hybrid DFT (HSE06) gives a (001) slab of NaVF₄ in P2₁/c, #14 (7.3 Å thick) a theoretical energy gap of 3.26 eV. HSE12s predicts that a (010) slab of PbCd₂SeTe₂ in Cm, #8 (9.0 Å thick) has a theoretical energy gap of 1.98 eV. HISS predicts that the (100) surface of Cs2NiCl5 in I4mm (7.2 Å film) has a theoretical energy gap of 2.26 eV. DFT-PBEsol predicts that HgAsP in R3m, #160 (remark: doubtful: the gap is so narrow that the bands may be crossed or inverted) has a theoretical energy gap of 0.05 eV. hybrid DFT (HSE06) predicts that a (112̄0) slab of InAl₃As₂Sb₂ in P3m1, #156 (4.2 Å thick) has a theoretical energy gap of 2.27 eV. hybrid DFT (HSE06) predicts that VMo₄Si₃ in I4/mcm, #140 has a theoretical energy gap of 0.00 eV. HISS predicts that Mg₃Ir₂RhIn₃ in P6̄2m, #189 has a theoretical energy gap of 0.00 eV. DFT (r2SCAN) predicts that Ni₃Al₂ in Fdd2, #43 has a theoretical energy gap of 0.00 eV. HISS+SOC gives a (112̄0) slab of RbLi₂SbBr₆ in R3̄, #148 (10.3 Å thick) a theoretical energy gap of 3.67 eV. DFT-PBEsol predicts that a (010) slab of AgSbTe₂ in C2/m, #12 (8.6 Å thick) has a theoretical energy gap of 0.00 eV. In the lab, bulk AgSbTe2 (rocksalt, Fm-3m) shows a band gap of 0.01 eV. vdW-DF2 gives Ti₁₃Ni₂ in P1̄, #2 a theoretical energy gap of 0.00 eV. r2SCAN-L gives Hf₅In in P4/mmm, #123 a theoretical energy gap of 0.00 eV. DFT-PBEsol predicts that a (001) slab of KGeTe₃ in P1̄, #2 (6.5 Å thick) has a theoretical energy gap of 0.43 eV. DFT (LDA) predicts that BaSr₂Mg in P4mm, #99 has a theoretical energy gap of 0.00 eV. DFT (r2SCAN) gives a (100) slab of BeP₂ in P2₁/c, #14 (7.9 Å thick) a theoretical energy gap of 1.33 eV. hybrid DFT (HSE06) predicts that the (100) surface of YMnNiGe2 in I-4m2 (6.0 Å film) has a theoretical energy gap of 0.00 eV. hybrid DFT (HSE06) gives a (112̄0) slab of Ta₃C₂ in R3̄m, #166 (10.9 Å thick) a theoretical energy gap of 0.00 eV. hybrid DFT (HSE06) predicts that a (101) slab of Nb₄WSi₃ in I4/mcm, #140 (11.2 Å thick) has a theoretical energy gap of 0.00 eV. HLE17 predicts that a (100) slab of MgCdS₂ in P4̄m2, #115 (14.2 Å thick) has a theoretical energy gap of 3.02 eV. HSE06+D3(BJ) predicts that a sheet of Ta2NiS4 in P-3m1 (1 layer) has a theoretical energy gap of 0.00 eV. r2SCAN+D3(BJ)-ATM gives the (100) surface of YPd2Zn4 in P42/mnm (11.0 Å film) a theoretical energy gap of 0.00 eV. DFT-PBEsol predicts that a (112̄0) slab of CoPt₂Cu₂ in R3m, #160 (8.0 Å thick) has a theoretical energy gap of 0.00 eV. hybrid DFT (HSE06) predicts that the (110) surface of Fe3AlSi2 in P4/mmm (3.9 Å film) has a theoretical energy gap of 0.00 eV. hybrid DFT (HSE06) gives SrCaScAg4Ge3 in I212121 a theoretical energy gap of 0.00 eV.